Computed values

Within SevenNet-0 (machine-learned potential), Hf$_{3}$Pd$_{2}$In$_{3}$ (P-62m, no. 189) is found to have an elastic stiffness coefficient c$_{44}$ of 24.86 GPa, a VRH Poisson's ratio of 0.422, an aggregate compressional wave velocity V$_{P}$ of 3.670 km/s, an aggregate shear-wave velocity V$_{S}$ of 1.344 km/s and a Debye characteristic temperature from elastic data of 166.4 K. InGeS$_{3}$ (P-31m, no. 162) was studied in SevenNet-l3i5+D3(BJ) (machine-learned potential), where its elastic stiffness coefficient c$_{44}$ equals 8.12 GPa and its VRH Poisson's ratio equals 0.293. Within SevenNet-l3i5 (machine-learned potential), V$_{8}$Cr (I4/mmm, no. 139) is found to have an elastic stiffness coefficient c$_{44}$ of 41.86 GPa, a VRH Poisson's ratio of 0.378, an aggregate compressional wave velocity V$_{P}$ of 6.280 km/s, an aggregate shear-wave velocity V$_{S}$ of 2.781 km/s and a Debye characteristic temperature from elastic data of 395.7 K. Within MACE-MPA-0 (machine-learned potential), Zr$_{2}$Nb$_{2}$Pd (I4/mmm, no. 139) is found to have an elastic stiffness coefficient c$_{44}$ of 35.63 GPa, a VRH Poisson's ratio of 0.360, an aggregate compressional wave velocity V$_{P}$ of 4.765 km/s, an aggregate shear-wave velocity V$_{S}$ of 2.227 km/s and a Debye characteristic temperature from elastic data of 278.3 K. Within DFT-PBEsol, SbGaO$_{2}$S (P4mm, no. 99) is found to have an elastic stiffness coefficient c$_{44}$ of 1.77 GPa and a VRH Poisson's ratio of 0.402. Within MACE-MPA-0 (machine-learned potential), RuRh$_{7}$Pt$_{4}$ (P-3m1, no. 164) is found to have an elastic stiffness coefficient c$_{44}$ of 99.42 GPa and a VRH Poisson's ratio of 0.310. Ti$_{2}$TaRu$_{6}$Al$_{3}$ (P-3m1, no. 164) was studied in PET-OMat-S (machine-learned potential), where its elastic stiffness coefficient c$_{44}$ equals 93.48 GPa, its VRH Poisson's ratio equals 0.305, its aggregate compressional wave velocity V$_{P}$ equals 6.034 km/s, its aggregate shear-wave velocity V$_{S}$ equals 3.197 km/s and its Debye characteristic temperature from elastic data equals 437.7 K. Co$_{4}$ZnGa$_{3}$ (R-3m, no. 166) was studied in PET-OMat-S (machine-learned potential), where its elastic stiffness coefficient c$_{44}$ equals 69.69 GPa, its VRH Poisson's ratio equals 0.298, its aggregate compressional wave velocity V$_{P}$ equals 5.596 km/s, its aggregate shear-wave velocity V$_{S}$ equals 3.001 km/s and its Debye characteristic temperature from elastic data equals 436.8 K.